Computed values

Within ωB97M-V//r2SCAN+rVV10 with a CCSD(T) cluster correction, the reaction O-SiH2I* + H2O → O-SiH2(OH)* + HI (co-reactant's ligand exchange; following O-H* + SiH2I2 → O-SiH2I* + HI; the grafted Si is bonded to one O of the surface) on hydroxylated (101) surface of α-cristobalite SiO₂, 4.9 OH nm⁻², all single silanols (1.63 nm² cell) (remark: not checked against measurements) is found to have a pre-reaction adsorption energy, negative when bound of -0.65 eV, a reaction energy with both reactants and products at infinite separation of -0.48 eV, an E(adsorbed products) − E(separated reactants), before desorption of -0.76 eV and an energy of desorption of the gaseous product of 0.27 eV. The reaction SiHCl3(g) + H* → SiHCl2* + HCl(g) (exchange with a surface group; the two bonds swap partners) at a surface Si atom on Si(110) surface with H termination (1.25 nm² cell) was studied in r2SCAN+rVV10 (remark: not checked against measurements), where its pre-reaction adsorption energy, negative when bound equals -0.27 eV, its reaction energy with both reactants and products at infinite separation equals 0.82 eV, its E(adsorbed products) − E(separated reactants), before desorption equals 0.59 eV and its energy of desorption of the gaseous product equals 0.23 eV.